First-principles data

PET-OMat-S (machine-learned potential) predicts that V5Ge (Cmmm) has a volume of 14 Å³/atom.
DFT-HSE06 gives CsNa2SbSe4 (I-42m) a volume of 34 Å³/atom.
DFT-HSE06 predicts that FeSi-type RuSi (under uniaxial strain of +1.6% in the [110] direction) has a volume of 13 Å³/atom.
DFT (LDA) predicts that SnTe2 (P6_3mc) ((0001)-plane biaxial strain: -3%) (remark: doubtful: it relaxed to a cell whose proportions differ from the given one's by over 8%) has a volume of 29 Å³/atom.
DFT-r2SCAN predicts that InGaN2 (R-3m) has a volume of 11 Å³/atom.
PET-OMAD-S (machine-learned potential) predicts that MgHgSi2As4 (Ama2) has a volume of 24 Å³/atom.
DFT-r2SCAN gives Ba2IrO4 (I4/mmm) (-1% biaxial strain in the (001) plane) a volume of 15 Å³/atom.
SG4 predicts that VGaO2 (R-3m) has a volume of 11 Å³/atom.